Simulation summary

* Ti3Ga2Al intermetallic in No. 65: r²SCAN average interband contribution to Im(ε) in the 800–2500 nm range 22
* SrAg4Ga2 in P42/mnm: r²SCAN R(450 nm) 62 %, R(550 nm) 65 %, R(633 nm) 66 %, R(650 nm) 66 %
* rubidium actinium cobalt oxide (RbAc2CoO5) in No. 127: r2SCAN+U minimum Co–O interatomic distance 1.84 angstrom, minimum Ac–O interatomic distance 2.51 angstrom, minimum Rb–O interatomic distance 2.90 angstrom
* Y4PtInGe4 in C2/m: r²SCAN average Y Bader charge 1.61 e, average Pt Bader charge -1.54 e, average In Bader charge -0.44 e, average Ge Bader charge -1.12 e
* samarium platinum germanide (SmPtGe) in No. 59: r²SCAN total DOS at the Fermi energy calculated with SOC 0.31 per eV per atom
* lithium niobium oxide (LiNbO3) in No. 12: HSE06 theoretical energy gap 5.17 eV [experiment: LiNbO3 (R3c): band gap = 4.0 eV (approximate value)]
* rubidium mercury uranium bromide (Rb2Hg2UBr6) in No. 12: r2SCAN+rVV10 theoretical energy gap 1.05 eV
* C12H19CuN5O2S in No. 2: r2SCAN+rVV10 shifted to the HSE06 gap static refractive index n(0) 1.79, ε_∞ 3.21, refractive index at 589 nm 1.85, double refraction at long wavelengths 0.286, optical anisotropy Δn (589 nm) 0.308, V-number 17
* Cs2KIF8 in No. 119: r²SCAN hull distance 65 meV per atom, crystal binding energy relative to isolated atoms 3.18 eV per atom, mass density 4.02 g/cm^3, formation energy with SOC -2.293 eV per atom
* sodium plutonium bromide (Na3PuBr7) in No. 8: r2SCAN+U magnitude of the Pu spin magnetic moment with spin-orbit coupling 3.82 μB
* sodium palladium sulfide (NaPd2S3) in No. 164: r²SCAN cell volume per atom 20.4 Å3/atom
* Mn2ZnGa intermetallic in No. 139: r²SCAN size of the Zn NMR quadrupolar coupling C_Q 8.80 MHz, frequency of the uppermost Zn NQR line 2.64 MHz, electric field gradient V_zz at Ga -3.49 ×10²¹ V/m², electric field gradient asymmetry η at the gallium nucleus 0.00, size of the Ga NMR quadrupolar coupling C_Q 14.4 MHz, frequency of the uppermost Ga NQR line 7.21 MHz